Compound  Space group  System  Theory  net magnetization [μB per atom]
Fe₂TlSe₂  I4/mmm, tetragonal  -  DFT-HSE06  1.38
Mg₂Er (101̄0)  P6₃/mmc, hexagonal  5.3 Å thick film  DFT-PBEsol  0.78